RPA@r2SCAN run on MoW3Pt4 (Fmm2, No. 42) finished: MoPt–WPt mixing energy (Pmma endmembers as reference) = 0.904 meV per atom
WC run on MoWPt2 (C2/m, No. 12) (remark: doubtful: it includes the strain energy of another functional's geometry) finished: MoPt–WPt mixing energy (Pmma endmembers as reference) = -3.590 meV per atom